DFT results

Hf$_{2}$Zr$_{3}$Rh$_{3}$ (Immm) by DFT-r2SCAN => mean density of states in a window of roughly ±0.2 eV centred on E$_{F}$ 0.869 states/eV per atom
CaAu$_{3}$Sn$_{3}$ (P2$_{1}$/m), (0 1 0) surface plane, 9.4 Å thin film by DFT-PBEsol => mean density of states in a window of roughly ±0.2 eV centred on E$_{F}$ 0.375 states/eV per atom
V$_{5}$Cr$_{4}$ (I4/mmm), (1 0 0) surface plane, 8.7 Å thin film by DFT-r2SCAN => mean density of states in a window of roughly ±0.2 eV centred on E$_{F}$ 1.130 states/eV per atom
ZrTiSn, (001) film, about 8 Å thick (on the ordered crystal's own axes), with Ga for the outermost Sn by DFT-PBEsol => mean density of states in a window of roughly ±0.2 eV centred on E$_{F}$ 1.218 states/eV per atom, degree of spin polarisation around E$_{F}$ 0.24 %, maximum local spin moment 0.552 μ_B
Mg2Au3Ag3 (Immm), (010) surface, 9.6 Å film by DFT-r2SCAN (remark: doubtful) => mean density of states in a window of roughly ±0.2 eV centred on E$_{F}$ 0.294 states/eV per atom
Fe$_{5}$CoPt$_{4}$ (Pmmm) by PBEsol+SOC => mean density of states in a window of roughly ±0.2 eV centred on E$_{F}$ 0.826 states/eV per atom, maximum local spin moment 2.816 μ_B, largest magnitude of the atomic orbital moment μ$_{L}$ 0.063 μ_B
NiZn$_{2}$Al$_{6}$ (P$\bar{6}$2m), (10$\bar{1}$0) surface plane, 17.9 Å thin film by MGGAC (remark: doubtful: the k-mesh, or the interpolation on it, may be too coarse) => mean density of states in a window of roughly ±0.2 eV centred on E$_{F}$ 0.274 states/eV per atom
AuCu2Zn, (110) film, about 9 Å thick ({101} on the underlying tetragonal axes), with Ag for the outermost Au by DFT-r2SCAN (remark: doubtful) => mean density of states in a window of roughly ±0.2 eV centred on E$_{F}$ 0.296 states/eV per atom
Y$_{3}$Sc$_{7}$ (C2/m) by DFT-r2SCAN => mean density of states in a window of roughly ±0.2 eV centred on E$_{F}$ 1.834 states/eV per atom
Sc$_{2}$Au$_{2}$Zn$_{3}$, (100)-oriented film, ~9 Å thick, indexed on the ordered crystal's axes, outermost Au replaced by Cu by DFT-PBEsol => mean density of states in a window of roughly ±0.2 eV centred on E$_{F}$ 0.731 states/eV per atom
Cu2FeAlO4 (P-3m1), (10-10) surface, 9.8 Å film by DFT-PBEsol (remark: doubtful: the run may have ended in a false, metastable or unconverged electronic or spin state) => mean density of states in a window of roughly ±0.2 eV centred on E$_{F}$ 0.228 states/eV per atom, degree of spin polarisation around E$_{F}$ -87.58 %, maximum local spin moment 2.460 μ_B
MgNbCo2 (Fm-3m), (110) surface, 8.4 Å film by DFT-HSE06 => mean density of states in a window of roughly ±0.2 eV centred on E$_{F}$ 0.464 states/eV per atom, degree of spin polarisation around E$_{F}$ 2.69 %, maximum local spin moment 1.698 μ_B